Calculated properties

* Mn6Co5Ge (space group Pmmm): r²SCAN ρ 8.06 g/cm3, decomposition energy (negative if stable) 46 meV/atom, cohesive energy (E_coh) 4.10 eV/atom, density of states at the Fermi energy 0.33 per eV per atom
* BeAl2Te4 (space group I-4): r²SCAN ρ 4.66 g/cm3, decomposition energy (negative if stable) 4 meV/atom, cohesive energy (E_coh) 3.40 eV/atom
* MgRuO4 (space group P2/c): r²SCAN ρ 4.89 g/cm3, decomposition energy (negative if stable) 43 meV/atom, cohesive energy (E_coh) 4.83 eV/atom
* K3BAs2 (space group C2/c): r²SCAN ρ 2.48 g/cm3, decomposition energy (negative if stable) -27 meV/atom, cohesive energy (E_coh) 2.92 eV/atom; vs measured: density = 2.464 g/cm³ (monoclinic, calculated from X-ray cell)
* LuTa3O9 (space group P21), no spin: r²SCAN ρ 9.06 g/cm3, cohesive energy (E_coh) 7.42 eV/atom
* chalcopyrite silver gallium selenide (space group I-42d): r²SCAN ρ 5.60 g/cm3, decomposition energy (negative if stable) -39 meV/atom, cohesive energy (E_coh) 3.23 eV/atom; vs measured: density = 5.84 g/cm³ (chalcopyrite, X-ray), cohesive energy = 3.651 eV per atom (mass spectrometry)
* MgZn3Te4 (space group P-43m): r²SCAN+rVV10 ρ 5.16 g/cm3, decomposition energy (negative if stable) 17 meV/atom, cohesive energy (E_coh) 2.75 eV/atom
* Ruddlesden-Popper Ca3Ti2O7: r²SCAN ρ 3.81 g/cm3, decomposition energy (negative if stable) 11 meV/atom, cohesive energy (E_coh) 6.36 eV/atom; vs measured: density = 3.75 g/cm³ (annealed at 1200 C)
* Hf4AlSi (space group I422): r²SCAN+rVV10 ρ 11.09 g/cm3, decomposition energy (negative if stable) 12 meV/atom, cohesive energy (E_coh) 6.45 eV/atom, density of states at the Fermi energy 0.62 per eV per atom
* CaBi3O7 (space group Pnma): r²SCAN+rVV10 ρ 7.77 g/cm3, decomposition energy (negative if stable) 116 meV/atom, cohesive energy (E_coh) 4.19 eV/atom, density of states at the Fermi energy 0.25 per eV per atom
* SbP3O9 (space group Cc): r²SCAN ρ 3.07 g/cm3, decomposition energy (negative if stable) 0 meV/atom, cohesive energy (E_coh) 5.04 eV/atom
* Y3AlO (space group Pm-3m): r²SCAN ρ 4.89 g/cm3, decomposition energy (negative if stable) 13 meV/atom, density of states at the Fermi energy 0.57 per eV per atom
* Mg2HgS3 (space group Fdd2): r²SCAN ρ 4.05 g/cm3, decomposition energy (negative if stable) 32 meV/atom, cohesive energy (E_coh) 3.28 eV/atom
* LaBe13 (space group Fm-3c): r²SCAN ρ 3.01 g/cm3, decomposition energy (negative if stable) -81 meV/atom, cohesive energy (E_coh) 3.95 eV/atom, density of states at the Fermi energy 0.19 per eV per atom; vs measured: density = 2.98 g/cm³ (X-ray density)
* Ba2ZnSe3 (space group Pnma): r²SCAN+rVV10 ρ 5.42 g/cm3, decomposition energy (negative if stable) -17 meV/atom, cohesive energy (E_coh) 4.26 eV/atom
* MgBe2Se3 (space group Cc): r²SCAN ρ 3.88 g/cm3, decomposition energy (negative if stable) 49 meV/atom, cohesive energy (E_coh) 3.89 eV/atom
* Zr2GeAsTe2 (space group P-4m2): r²SCAN+rVV10 ρ 6.81 g/cm3, decomposition energy (negative if stable) 15 meV/atom, cohesive energy (E_coh) 4.98 eV/atom, density of states at the Fermi energy 0.25 per eV per atom
* Sr2ZnTeO6 (space group C2/m): r²SCAN ρ 6.14 g/cm3, decomposition energy (negative if stable) 6 meV/atom, cohesive energy (E_coh) 4.66 eV/atom
* wurtzite GaN (space group P63mc): r²SCAN ρ 6.09 g/cm3, decomposition energy (negative if stable) -625 meV/atom, cohesive energy (E_coh) 4.44 eV/atom; vs measured: density = 6.1 g/cm³ (298 K), cohesive energy = 203 kcal/mol (wurtzite)
* Mg3FeO4 (space group Pm-3m): r²SCAN+U ρ 4.18 g/cm3, decomposition energy (negative if stable) 19 meV/atom
* nickel phosphate (space group Cmce): r²SCAN+U ρ 4.83 g/cm3, decomposition energy (negative if stable) 23 meV/atom
* Pr3Pt8Ga3 (space group C2/m): r²SCAN ρ 13.53 g/cm3, decomposition energy (negative if stable) 15 meV/atom, density of states at the Fermi energy 0.35 per eV per atom
* MAX-phase Mn2GaC: r²SCAN ρ 7.05 g/cm3, cohesive energy (E_coh) 4.40 eV/atom, density of states at the Fermi energy 0.385 per eV per atom; vs measured: density = 6.96 g/cm³ (theoretical density from lattice parameters)
* pyroxene-type BiGaO3: r²SCAN ρ 7.79 g/cm3, decomposition energy (negative if stable) 16 meV/atom, cohesive energy (E_coh) 4.41 eV/atom
* Sc2OsIr (space group Fm-3m): r²SCAN ρ 11.92 g/cm3, decomposition energy (negative if stable) 15 meV/atom, cohesive energy (E_coh) 6.60 eV/atom, density of states at the Fermi energy 0.47 per eV per atom
* P2-sodium cobalt oxide (space group P63/mmc): r²SCAN+rVV10 ρ 5.12 g/cm3, decomposition energy (negative if stable) 14 meV/atom, cohesive energy (E_coh) 4.57 eV/atom
* hydrogen bromide phase III: optB86b-vdW ρ 3.08 g/cm3, decomposition energy (negative if stable) -136 meV/atom; vs measured: HBr (cubic, Fm-3m): density = 2.78 g/cm³ (100 K)
* CaAs2P (space group P-1): r²SCAN+rVV10 ρ 4.17 g/cm3, decomposition energy (negative if stable) 5 meV/atom, cohesive energy (E_coh) 3.69 eV/atom
* HfMoSi (space group Pnma): vdW-DF-cx ρ 10.29 g/cm3, decomposition energy (negative if stable) -57 meV/atom, density of states at the Fermi energy 0.44 per eV per atom
* WC-type zirconium monotelluride: r²SCAN+rVV10 ρ 7.58 g/cm3, decomposition energy (negative if stable) -52 meV/atom, cohesive energy (E_coh) 5.32 eV/atom, density of states at the Fermi energy 0.12 per eV per atom
* ScTi4N4 (space group I4/m): r²SCAN ρ 4.94 g/cm3, decomposition energy (negative if stable) 38 meV/atom, cohesive energy (E_coh) 6.48 eV/atom, density of states at the Fermi energy 0.32 per eV per atom
* terbium scandate (space group Pnma): r²SCAN ρ 6.79 g/cm3, decomposition energy (negative if stable) 4 meV/atom